DFT-PBEsol run on ordered Sn0.5GeSi1.5N4 [C2/m], +3.6% axial strain along [100] at fixed cross-section finished: energy relative to the unstrained structure = 19.17 meV per atom, σ_uniaxial (tensile > 0) = 17.08 GPa
Stillinger-Weber (force field) run on Zn2SeTe [R3m], -2% biaxial strain in the (0001) plane finished: energy relative to the unstrained structure = 11.19 meV per atom, average of the two in-plane principal stresses (tension taken as positive) = -3.693 GPa
Stillinger-Weber (force field) run on ordered Cd0.75Zn0.25S0.5Se0.5 [Pm], +1.2% equibiaxial strain in (001) finished: energy relative to the unstrained structure = 2.913 meV per atom, average of the two in-plane principal stresses (tension taken as positive) = 1.535 GPa
DFT-PBE run on InSc2AlO6 [R3], +1.5% biaxial strain in the (0001) plane (remark: doubtful: it includes the strain energy of another functional's geometry) finished: energy relative to the unstrained structure = -10.46 meV per atom